{"compound": "CaI4Tl2", "space_group": "C2/m", "system": "-2.4% uniaxial deformation along [010]", "method": "GGA-PBEsol", "remark": "doubtful", "average volume per atom [Å3/atom]": 40}
{"compound": "CoPdAgIn", "space_group": "Pmmm", "method": "r²SCAN", "average volume per atom [Å3/atom]": 16}
{"compound": "Sr4AsBiO", "space_group": "I4mm", "method": "PET-MAD-S 1.6 (machine-learned potential)", "average volume per atom [Å3/atom]": 30}
{"compound": "Bi3Nb4Rh4Sb", "space_group": "P-43m", "method": "optB88-vdW", "remark": "doubtful", "average volume per atom [Å3/atom]": 21}
{"compound": "Ru5Ni", "space_group": "P-6m2", "system": "at 5 GPa", "method": "r²SCAN-L", "average volume per atom [Å3/atom]": 13}
{"compound": "CaCd2Mg2", "space_group": "I4/mmm", "method": "TM", "average volume per atom [Å3/atom]": 25}
{"compound": "As4MgSn2Zn", "space_group": "I-4", "method": "LDA", "average volume per atom [Å3/atom]": 26}
{"compound": "LiPbRhZr", "space_group": "F-43m", "method": "MS2", "average volume per atom [Å3/atom]": 17}
{"compound": "Pb2S3SeSn2", "space_group": "R-3m", "system": "-3% uniaxial deformation along [0001]", "method": "r²SCAN", "average volume per atom [Å3/atom]": 26}
{"compound": "Cd3S4SeZn2", "space_group": "R3m", "system": "-0.5% uniaxial deformation along [11-20]", "method": "MACE-MPA-0 (machine-learned potential)", "average volume per atom [Å3/atom]": 24}
{"compound": "Al4AsP2Sb", "space_group": "Amm2", "method": "PET-OMat-S+D3(BJ) (machine-learned potential)", "average volume per atom [Å3/atom]": 23}
{"compound": "As4BeSiSnZn", "space_group": "I-4", "method": "LDA", "average volume per atom [Å3/atom]": 21}